Simulation summary

With WC, we obtain for the Ru-Ir compound RuIr in R-3m, no. 166 a density of states within about 0.2 eV of the Fermi energy of 0.888 states/eV per atom and an avg. Fermi velocity vF of 7.202 10⁵ m/s.

Calculations on a nanosheet of Ge2SSe (uniaxial Δa/a0 = +4%, with a the shortest lattice vector) with DFT (PBE) yield a computed band gap of 0.93 eV.

With rSCAN, we obtain for a sheet of VSe2 (-1% biaxial strain in its plane) a VBM depth below vacuum of 5.89 eV.

Calculations on PbSeSnTe in P4/mmm, no. 123 (under biaxial strain of +2.4% in the (001) plane) with DFT (PBE) yield an energy difference ΔE with respect to the unstrained lattice of 11.66 meV/atom and a mean in-plane stress σ∥ (positive = tensile) of 2.394 GPa.

With DFT (PBEsol), we obtain for CCrNTi in Pmmm, no. 47 (strained +3% in shear between [010] and [001]) a computed band gap of 0.00 eV.

With hybrid DFT (HSE06), we obtain for strontium titanium tin oxide (Sr2TiSnO6) in P4/mmm, no. 123 a computed band gap of 3.36 eV.

Calculations on C2MoSi in P6_3mc, no. 186 (under biaxial strain of +1% in the (0001) plane) with DFT (PBE) yield a minimum optical phonon frequency ω_min at the Γ point (imaginary modes negative) of 80.57 1/cm.

Calculations on CoGe2Ni3Si2 in Pm, no. 6 (under biaxial strain of +1% in the (001) plane) with DFT (PBEsol) yield a volume per atom of 12.5 Å3/atom.

With DFT (PBE), we obtain for Ga2S2Se in Imm2 a first-shell Ga bond distance (max.) of 2.371 Å.

Calculations on sodium lithium silicide (NaLiSi2) in C2/c, no. 15 with DFT (PBE) yield a computed Eg^dir of 0.900 eV.

With DFT (PBEsol), we obtain for AlGa3O6 in R3 a density of 5.861 g/cc, a mean nearest-neighbour distance of 1.907 Å, a lattice parameter a of 4.944 Å, a length of lattice vector c of 13.34 Å and a Ga-site bond length averaged over the 6 nearest neighbours of 2.003 Å.

Calculations on CGe6Si5 in P3m1, no. 156 (at a pressure of 20 GPa) with DFT (PBE) yield a density of states within about 0.4 eV of the Fermi energy of 0.114 states/eV per atom.

Calculations on Mo4SSe4Te3 in P3m1, no. 156 with PET-OMat-S+D3(BJ) (machine-learned potential) yield a bulk modulus of 56 GPa.

Calculations on NbO2SSr in P4/mmm, no. 123 with DFT (LDA) yield a formation energy per atom of -2.60 eV/atom.

With rev-vdW-DF2, we obtain for SiSnTi2 in P-6m2, no. 187 (remark: doubtful: it includes the strain energy of another functional's geometry) a formation energy per atom of -0.27 eV/atom.

Calculations on NaLiTaNbO6 in R3 with HSE06@PBE yield a computed Eg^dir of 6.206 eV.

Calculations on tungsten ruthenium iridium oxide (WRuIr2O8) in Cmmm, no. 65 ((010) in-plane biaxial strain of +1%, no out-of-plane cell relaxation) with DFT (PBE) yield a density of states within about 0.4 eV of the Fermi energy of 0.423 states/eV per atom and a mean in-plane stress σ∥ (positive = tensile) of 6.476 GPa.

Calculations on cesium rubidium iron arsenide (CsRbFe4As4) in Cmmm, no. 65 (under biaxial strain of -2.4% in the (100) plane) with DFT (PBE) yield a first-shell Cs bond distance (max.) of 3.735 Å and an out-of-plane strain ε⊥ for the (100) orientation of 1.334 %.

Calculations on indium aluminum vanadium oxide (InAlV2O8) in P-3m1, no. 164 with PBE+U yield a volume per atom of 13.0 Å3/atom.

Calculations on BKMgO3 in P6_3/mmc, no. 194 with PBE0@PBE yield a computed band gap of 6.86 eV.

With PBE0@PBE, we obtain for magnesium mercury zinc telluride (Mg2HgZnTe4) in Cm, no. 8 a computed Eg^dir of 2.405 eV.

With DFT (PBE), we obtain for lithium magnesium aluminum fluoride (LiMgAlF6) in P-31c, no. 163 a formation energy per atom of -3.42 eV/atom.

With PET-MAD-S 1.6+D3(BJ) (machine-learned potential), we obtain for Ga2PAs in P-4m2 a volume per atom of 21.1 Å3/atom.

With WC, we obtain for AsMnS in Pnma, no. 62 (remark: not the ground state) a volume per atom of 19.8 Å3/atom.